Formula  System  Functional  Remark  Result
amorphous In-Zn oxide (In:Zn = 5:1)  O atom (bonded to 3 In; 3.88 Å from the defect) at an O vacancy (charge +2; the missing O was bonded to 2 In and 2 Zn; nearest metals Zn at 2.3 Å, In at 2.4 Å, In at 2.4 Å, Zn at 2.7 Å and In at 3.8 Å)  r2SCAN  such values missed their lab check; a learned potential made the glass  quadrupole coupling C_Q of ¹⁷O 3.17 MHz; field-gradient asymmetry η 0.54
Si0.5Ge0.5(100)-(2×1), with one Cl on each dimer atom  C atom (in C2H5Zn; bonded to 2 H, C and Zn) of reacted ZnEt2 (split into C2H5ClZn (with Cl from the slab, on Cl) and C2H5 (on Ge)), coverage 0.82 per nm²  PBEsol ΔSCF on r²SCAN+rVV10 geometries  not checked against measurements; one random arrangement of the alloy; other products may be lower  core-level C 1s binding-energy shift (relative to C bonded to 2 H, C and Zn in gaseous ZnEt2) -0.22 eV